| compound | case | method | remark | energy gained on bringing a Hf vacancy from far away to a neighbouring site [eV] | vacancy-mechanism activation energy referenced to Hf self-diffusion, ΔE_m − E_b with E_b positive for attraction [eV] |
|---|---|---|---|---|---|
| aluminum in place of an hafnium atom in amorphous Hf41Si11N48 | averaged over sites | RPBE on r2SCAN geometries | not checked against measurements; a learned potential made the glass; some hops differ from the host atom's; only 2 sites gave a value; sites were chosen for an easy hop of the host's atom | -0.10 | -1.04 |